First-principles data

## GeWS2Se2 in P-3m1, trigonal
rev-vdW-DF2 results
electronic DOS in a window of about ±0.2 eV centered on the Fermi energy: 0.224 states/eV per atom

## AlCoNiCu in Pmmm, orthorhombic
HSEsol results
electronic DOS in a window of about ±0.2 eV centered on the Fermi energy: 0.325 states/eV per atom
spin polarization near the Fermi level: -2.92 %
largest atomic spin magnetic moment: 1.811 μ_B

## Cs2MnF2Br4 in I4/mmm
r²SCAN results
net magnetization: 0.33 μB per atom

## pyrite PtN2, uniaxial [001] strain of +1.5%
GGA-PBEsol results
cell volume per atom: 9.3 Å³ per atom

## W3Pt in Pm-3n, cubic
SCAN results
electronic DOS in a window of about ±0.2 eV centered on the Fermi energy: 0.865 states/eV per atom

## ordered SnS0.2Te0.8 in C2/m, monoclinic, at the lattice parameters of Ge5STe4
r²SCAN results
average nearest-neighbor distance: 2.860 angstrom
avg. NN distance at the Sn site (6 neighbors): 2.935 angstrom

## K2Se5 in C2/m, monoclinic, under 4 GPa
r²SCAN results
direction-averaged hole mass mh (harmonic mean): 0.345 m_0

## Ti6Bi2O in C2/m, monoclinic
r²SCAN results
avg. NN distance at the Bi site (8 neighbors): 2.882 angstrom